{"formula": "GaAl3P3As", "sg": "Pm", "xc": "r2SCAN", "highest Γ-point phonon frequency of the simulation cell [cm^-1]": 434.3}
{"formula": "Hf4Ta3WSi4", "sg": "I-42m", "xc": "r2SCAN", "remark": "doubtful: the cell and its end members may not have kept one structure", "energy of mixing ΔE_mix (reference states: HfTaSi and HfWSi, both in space group P4/nmm) [meV atom⁻¹]": -26.70}
{"formula": "anti-rutile Ti2N", "case": "+0.75% uniaxial strain along [110]", "xc": "PBEsol", "wavenumber of the lowest-lying optical phonon at the Brillouin zone centre (negative if imaginary) [cm^-1]": 78.04}
{"formula": "sodium yttrium indium chloride NaYIn2Cl6", "sg": "R3, no. 146", "xc": "rev-vdW-DF2", "me* [mₑ]": 0.81}
{"formula": "nickel telluride NiTe2", "sg": "Pa-3, no. 205", "experiment": "NiTe2 (P-3m1): formation enthalpy = -21 kcal/mol (298 K)", "xc": "HSE06", "remark": "doubtful: it includes the strain energy of another functional's geometry", "formation enthalpy [eV atom⁻¹]": -0.20}
{"formula": "scandium gallium aluminum nitride ScGaAl2N4", "sg": "Cm, no. 8", "case": "-3% uniaxial strain along [001], other dimensions held", "xc": "PBEsol", "strain energy [meV atom⁻¹]": 10.05, "longitudinal stress in uniaxial tension (+) or compression (−) [GPa]": -8.931}
{"formula": "Y-Sc-Zn-Ga compound YScZn2Ga2", "sg": "P-3m1, no. 164", "xc": "PET-OMAD-S (machine-learned potential)", "stiffness matrix element C44 [GPa]": 61.34, "Poisson's ratio from the Hill-averaged bulk and shear moduli": 0.204, "polycrystalline longitudinal elastic wave velocity vl [km s⁻¹]": 5.102, "transverse sound velocity vt of the polycrystalline aggregate [km s⁻¹]": 3.111, "elastic Debye temperature θD [K]": 389.3}
{"formula": "Y-Zr-Pt compound YZrPt", "sg": "P4/nmm, no. 129", "xc": "PBEsol", "product of resistivity and electron mean free path in the ab plane [10⁻¹⁶ Ω m²]": 12.39, "c-axis resistivity–mean free path product [10⁻¹⁶ Ω m²]": 17.86, "Poisson's ratio from the Hill-averaged bulk and shear moduli": 0.360, "polycrystalline longitudinal elastic wave velocity vl [km s⁻¹]": 4.003, "transverse sound velocity vt of the polycrystalline aggregate [km s⁻¹]": 1.870, "elastic Debye temperature θD [K]": 218.6}